Calculated properties

compound; symmetry; system; functional; remark; result
Si2N2O; Cmc21; Ni on Si's site, net spin 3 μB at charge -1 and 2 μB at charge -2; r2SCAN; this method missed its lab check; "(-/2-) double acceptor level above the valence band 3.06 eV; (-/2-) double acceptor level below the conduction band 2.57 eV"
dissociation of Ir(acac)3* into Ir(acac)2* and acac* on Ir(211) with 5.5 preadsorbed H atoms per nm²; -; 1.82 nm² cell, acac: acetylacetonate; harmonic transition-state theory on optB88-vdW//rev-vdW-DF2; "the same calculation in rev-vdW-DF2 missed its lab check on clean surfaces' barriers; DFT didn't follow the whole path; may be too fast, as any rise to the separated fragments isn't counted"; "log10(kf/s⁻¹) at 200 °C 2.3; log10(kf/s⁻¹) at 300 °C 4.4; log10(kf/s⁻¹) at 400 °C 5.9"
a-GaZnO (Ga:Zn = 2:1); -; "metal with a share of the trapped electrons at interstitial H (charge -1; with two electrons trapped on metals)"; HSE06 ΔSCF on r2SCAN geometries; "not checked against measurements; a learned potential made the glass; some sites aren't minima in HSE06; most sites include a lasting rearrangement of the glass"; 1-standard-deviation spread of the Ga 2p XPS chemical shift over the 39 sites at which that atom is gallium 0.27 eV
hydroxylated α-cristobalite SiO2(101) (single silanols, 4.9 OH/nm²); -; "reaction O-Mg(C5H5)* + H2O2 → O-Mg(OOH)* + CpH (co-reactant's ligand exchange; following O-H* + MgCp2 → O-Mg(C5H5)* + CpH; the grafted Mg is bonded to one O and one OH of the surface), simulation cell of area 1.63 nm²"; transition-state theory on r2SCAN+rVV10; "this method missed its lab check on barriers; a lower path may exist; the products lie above the transition state"; "log10 of the first-order rate constant in s⁻¹ for barrier crossing from the adsorbed state at 100 °C 8.6; log10 of the first-order rate constant in s⁻¹ for barrier crossing from the adsorbed state at 200 °C 9.5; log10 of the first-order rate constant in s⁻¹ for barrier crossing from the adsorbed state at 300 °C 10.0; log10 of the first-order rate constant in s⁻¹ for barrier crossing from the adsorbed state at 400 °C 10.5"
cleavage of Si3H8* into SiH3SiH2SiH2* + H* on a tetragonal WSi2(112) slab terminated by Si and pre-covered by 9.6 CO per nm²; -; A = 1.24 nm²; harmonic transition-state theory on optB88-vdW//rev-vdW-DF2; "the same calculation in rev-vdW-DF2 missed its lab check on clean surfaces' barriers; the surface itself rearranges; the layer rearranges into a lower form than its reference; the layer has a lower arrangement that the search missed; counts from the reactant's rearranged layer; the top may be too high, as its layer is in a higher form than the reactant's; the search may have missed a lower arrangement of the layer; may include a further rebuilding of the surface; the layer is metastable; only an estimate, as no saddle converged"; "log10(kf/s⁻¹) at 200 °C -2.9; log10(kf/s⁻¹) at 300 °C -0.2; log10(kf/s⁻¹) at 400 °C 1.5"
single W adatom on Ru(0001) with 0.25 ML Pt substituted into the top layer; -; -; r2SCAN+rVV10; "this method missed its lab check on metal adatoms; the added element's arrangement is assumed"; Ead, free-atom reference (negative for exothermic adsorption) -6.707 eV
α-aluminum oxide; -; Hf–Zr defect pair (Hf_Al–Zr_Al), charge -1, spin 1/2, about C1 symmetry, nucleus: O with 2 Al at 1.74 to 1.82 Å, 1 Hf at 2.09 Å and 1 Zr at 2.11 Å, 2.11 Å from the atom with the most spin; r2SCAN on HSE06 geometries; in a test radical the isotropic part was over 25% off the all-electron value; "isotropic hyperfine parameter a for ¹⁷O -2.68 MHz; anisotropic ¹⁷O hyperfine coupling constant b (A∥ = a + 2b) -3.81 MHz"
the reaction HCl* → Cl* + H* on Si-terminated NbSi2(10-12) precovered with 13.7 O per nm²; -; 1.53 nm² cell; optB88-vdW//rev-vdW-DF2; "not checked against measurements; the surface itself rearranges; the layer rearranges into a lower form than its reference; an adsorbed state may be short-lived; only a state on top of the layer, and a chemisorbed one may have been missed; the layer has a lower arrangement that the search missed; may include a further rebuilding of the surface"; reaction energy at infinite separation of the adsorbed species -2.25 eV
5-atom Re nanocluster on ML h-BN; -; without surface reaction; PBEsol; "the same calculation in r2SCAN+rVV10 missed its lab check; the flat form may be barely stable, or a saddle"; relative energy of the upright or heaped isomer with respect to the flat-lying isomer -2.59 eV
InMe3 adsorbed on AlN(10-10), with one F on each top Al and one H on each top N; -; adsorbed as the whole molecule, 1.08 per square nanometre; r2SCAN+rVV10; -; "net QTAIM charge of the adsorbate 0.04 e; vacuum level shift ΔE_vac due to adsorption -0.09 eV"
tetragonal Ta4N5; I4/m; La interstitial (La_i); RPBE on r2SCAN geometries; "not checked against measurements; it pushes an atom of Ta off its site"; dissolution energy of La, referenced to bulk La 2.63 eV
amorphous In2O3 (a-In2O3); -; O atom (neighbours In at 2.00 Å (which has 5 O), In at 2.07 Å (5 O), In at 2.12 Å (5 O)), melt-quench model no. 5, without defects, 1 eV smearing, energy calibration from the experimental ZnO peak position; r2SCAN with a full core hole; "not checked against measurements; a learned potential made the glass"; "O K-edge absorption intensity at the top of peak 1 of 4 (as a cross section) 1.04 Mb; cross section at the 2nd of 4 maxima in the O K-edge NEXAFS 0.56 Mb; O K-edge NEXAFS cross section at the 3rd of 4 maxima 0.76 Mb; O K-edge XAS peak cross-section (peak 4 of 4) 0.40 Mb"